| formula | symmetry | case | functional | remark | result | lab value |
|---|---|---|---|---|---|---|
| AlCu | P-6m2 | +1% uniaxial strain along [1-100] | AM05 | - | DOS near EF (about ±0.2 eV) 0.242 states/eV per atom; avg. Fermi velocity vF 8.282 10⁵ m/s; E_strained − E_unstrained 0.271 meV/atom; tension-positive uniaxial stress 0.978 GPa | - |
| Sn4C3Ge | P3m1, No. 156 | - | rev-vdW-DF2 | - | DOS near EF (about ±0.2 eV) 0.262 states/eV per atom | - |
| CoFe2 | Fmmm, No. 69 | -3% biaxial strain parallel to (001), zero out-of-plane strain | r2SCAN | - | DOS near EF (about ±0.2 eV) 0.413 states/eV per atom; avg. Fermi velocity vF 5.461 10⁵ m/s; spin polarisation near the Fermi level -39.52 %; maximum atom-resolved spin moment 2.652 Bohr magnetons | - |
| zinc tin nitride | P-6m2, No. 187 | using the ZnGeN2 cell parameters | PBE+D3(BJ) | - | DOS near EF (about ±0.2 eV) 0.225 states/eV per atom | - |
| cobalt monoaluminide | Pm-3m, No. 221 | using the RuAl cell parameters | PBEsol | - | DOS near EF (about ±0.2 eV) 0.584 states/eV per atom; avg. Fermi velocity vF 2.715 10⁵ m/s; maximum atom-resolved spin moment 0.000 Bohr magnetons; isotropically averaged Drude plasma energy 3.711 eV; direction-averaged resistivity scaling figure of merit (ρ0λ) 17.57 10⁻¹⁶ Ω m² | - |
| ordered HfSe0.5Te1.5 | Pm, No. 6 | - | PW91 | doubtful | DOS near EF (about ±0.2 eV) 0.146 states/eV per atom | - |
| B20 nickel monosilicide | P213, No. 198 | +1.2% (001) biaxial strain | PBEsol | - | DOS near EF (about ±0.2 eV) 0.330 states/eV per atom; E_strained − E_unstrained 1.526 meV/atom; mean in-plane stress (negative in compression) 1.929 GPa | - |
| ordered W0.5Mo0.5N | Pmm2, No. 25 | -3.6% [001] uniaxial strain | SCAN | - | DOS near EF (about ±0.2 eV) 0.485 states/eV per atom; avg. Fermi velocity vF 5.920 10⁵ m/s | - |
| CeO | Fm-3m | -1% biaxial strain in the (111) plane | PBEsol | doubtful | DOS near EF (about ±0.2 eV) 1.224 states/eV per atom | - |
| TiMnGa2 | Cmmm | +2.25% biaxial strain in the (001) plane, other dimensions held | LDA | - | DOS near EF (about ±0.2 eV) 0.733 states/eV per atom; spin polarisation near the Fermi level 6.36 %; maximum atom-resolved spin moment 2.419 Bohr magnetons | - |
| ZrN | P63/mmc | - | SCAN | - | DOS near EF (about ±0.2 eV) 0.324 states/eV per atom | - |
| RuGeS4 | Cmmm, No. 65 | at 2.5 GPa | r2SCAN+rVV10 | - | DOS near EF (about ±0.2 eV) 0.443 states/eV per atom | - |
| LiLu2Pt | Fm-3m, No. 225 | +1.6% [001] uniaxial strain | rSCAN | - | DOS near EF (about ±0.2 eV) 0.687 states/eV per atom; avg. Fermi velocity vF 3.297 10⁵ m/s | - |
| RuIr | P4/mmm, No. 123 | +1.5% shear, axes [001] and [110] | PBE | - | DOS near EF (about ±0.2 eV) 0.939 states/eV per atom; avg. Fermi velocity vF 6.660 10⁵ m/s; E_strained − E_unstrained 2.706 meV/atom; tangential stress 4.071 GPa | - |
| La2Au4CdGe | R-3m, No. 166 | +2.4% biaxial strain parallel to (10-10), zero out-of-plane strain | PBE | doubtful: the k-mesh, or the interpolation on it, may be too coarse | DOS near EF (about ±0.2 eV) 0.475 states/eV per atom | - |
| AuCu3-type ScIn3 | Pm-3m, No. 221 | - | PBEsol | - | DOS near EF (about ±0.2 eV) 0.491 states/eV per atom; avg. Fermi velocity vF 5.940 10⁵ m/s | - |
| WHfS2Se2 | P-6m2, No. 187 | - | LDA (VWN) | - | DOS near EF (about ±0.2 eV) 0.201 states/eV per atom | - |
| Pt3PdGeSi3 | Pm, No. 6 | -0.5% (010) biaxial strain | r2SCAN | - | DOS near EF (about ±0.2 eV) 0.226 states/eV per atom; E_strained − E_unstrained 0.582 meV/atom; mean in-plane stress (negative in compression) -1.251 GPa | - |
| iron palladium | P63/mmc, No. 194 | - | PBEsol | - | DOS near EF (about ±0.2 eV) 0.768 states/eV per atom; avg. Fermi velocity vF 3.778 10⁵ m/s; spin polarisation near the Fermi level -62.90 %; maximum atom-resolved spin moment 2.852 Bohr magnetons | FePd (CuAu (L1_0) type, ordered, P4/mmm): ordered moment 2.9 μB (for Fe, extrapolated to 0 K, neutron diffraction and magnetization) |
| PdPtSn2 | Pmn21, No. 31 | +4.5% shear, axes [010] and [100] | rSCAN | - | DOS near EF (about ±0.2 eV) 0.235 states/eV per atom | - |
| ordered Hf0.4Ti0.6N | R-3m, No. 166 | +2% [0001] uniaxial strain | TPSS | - | DOS near EF (about ±0.2 eV) 0.390 states/eV per atom | - |
| In2TeS | R-3m | - | r2SCAN+rVV10 | - | DOS near EF (about ±0.2 eV) 0.498 states/eV per atom; avg. Fermi velocity vF 6.793 10⁵ m/s | - |
| Mn3PtNi2Sb3 | P3m1, No. 156 | - | LDA | - | DOS near EF (about ±0.2 eV) 0.247 states/eV per atom; spin polarisation near the Fermi level 95.37 %; maximum atom-resolved spin moment 3.841 Bohr magnetons | - |
| PdNiSi | F-43m, No. 216 | - | WC | - | DOS near EF (about ±0.2 eV) 0.577 states/eV per atom; avg. Fermi velocity vF 6.972 10⁵ m/s | - |
| elemental tin | I-43d, No. 220 | - | rSCAN | - | DOS near EF (about ±0.2 eV) 0.564 states/eV per atom | - |
| HfTiGe2 | Cmmm | - | LDA | - | DOS near EF (about ±0.2 eV) 0.474 states/eV per atom; avg. Fermi velocity vF 3.719 10⁵ m/s | - |
| MoReS3Se | - | nanosheet, +1.5% uniaxial strain along the shortest lattice vector, other dimensions fixed | LDA | - | DOS near EF (about ±0.2 eV) 0.510 states/eV per atom | - |
| ordered Ta0.5Nb0.5N | Imm2, No. 44 | +3% axial strain along [001] at fixed cross-section | PBE | doubtful | DOS near EF (about ±0.2 eV) 0.064 states/eV per atom | - |
| TiWAl | Fmm2, No. 42 | -1.6% [010] uniaxial strain | PW91 | - | DOS near EF (about ±0.2 eV) 0.848 states/eV per atom; E_strained − E_unstrained 3.073 meV/atom; tension-positive uniaxial stress -3.619 GPa | - |
| NiAs-type nickel monosulfide | - | P63/mmc before relaxation | r2SCAN | - | DOS near EF (about ±0.2 eV) 0.640 states/eV per atom; avg. Fermi velocity vF 3.402 10⁵ m/s; ΔE relative to P-3m1 0.00 meV/atom | - |
| CuGaS2 | P3m1 | - | LDA | doubtful: the average over energy may be far from the value at the Fermi level itself, and can even change the other way | DOS near EF (about ±0.2 eV) 0.153 states/eV per atom | - |
| ScAlCO | R3m, No. 160 | at 20 GPa | PBEsol | doubtful | DOS near EF (about ±0.2 eV) 0.094 states/eV per atom | - |